Calculated properties

Zn₅CdO₆ (C2/m, No. 12), neutral Cd antisite on the Zn site (Cd_Zn) (site 3 of 3), cell size N_atoms = 24 / r2SCAN / mean outward NN displacement Δr around the defect 0.103 Å / maximum change in position of a host atom 0.117 Å
Pd₉NbTi₂ (P4/mmm, No. 123), neutral Nb vacancy (V_Nb), cell size N_atoms = 48 / r2SCAN / mean outward NN displacement Δr around the defect 0.009 Å / maximum change in position of a host atom 0.115 Å
SnGe₅Se₅Te (P3m1, No. 156), neutral Sn vacancy (V_Sn), cell size N_atoms = 48 / PBEsol / mean outward NN displacement Δr around the defect -0.020 Å / maximum change in position of a host atom 0.373 Å
InCo₄S₈ (F4̄3m, No. 216), neutral Co antisite on the S site (Co_S) (3-fold site), cell size N_atoms = 26 / r2SCAN / mean outward NN displacement Δr around the defect 0.049 Å / maximum change in position of a host atom 0.051 Å
In₃NPSb (Cm, No. 8), neutral Sb antisite on the P site (Sb_P) (site 2 of 2), cell size N_atoms = 36 / r2SCAN / mean outward NN displacement Δr around the defect 0.192 Å / maximum change in position of a host atom 0.243 Å
Al₂AgV (P4/mmm, No. 123), neutral Ag antisite on the vanadium site (Ag_V), cell size N_atoms = 32 / r2SCAN / mean outward NN displacement Δr around the defect 0.042 Å / maximum change in position of a host atom 0.099 Å
Y2Ni4CuAs3 (P-4m2), neutral Ni vacancy (site 1 of 3), 30-atom cell / r2SCAN / mean outward NN displacement Δr around the defect -0.024 Å / maximum change in position of a host atom 0.058 Å
Mg₂CaPAs (P3m1, No. 156), neutral Ca vacancy (V_Ca), cell size N_atoms = 45 / r2SCAN / mean outward NN displacement Δr around the defect 0.060 Å / maximum change in position of a host atom 0.133 Å
Sn5TeSe5 (P-1), neutral Sn vacancy (site 1 of 3), 33-atom cell / r2SCAN / mean outward NN displacement Δr around the defect 0.026 Å / maximum change in position of a host atom 0.241 Å
Ba3SSe2 (C2/c), neutral Ba vacancy (site 2 of 2), 36-atom cell / r2SCAN / mean outward NN displacement Δr around the defect 0.172 Å / maximum change in position of a host atom 0.280 Å
Ta3Ir5 (Cmmm), neutral Ta vacancy (next to 8 Ir and 4 Ta), 32-atom cell / r2SCAN / mean outward NN displacement Δr around the defect -0.062 Å / maximum change in position of a host atom 0.143 Å
AlFeNaH₆ (P312, No. 149), neutral Al antisite on the Fe site (Al_Fe), cell size N_atoms = 72 / r2SCAN / mean outward NN displacement Δr around the defect 0.118 Å / maximum change in position of a host atom 0.281 Å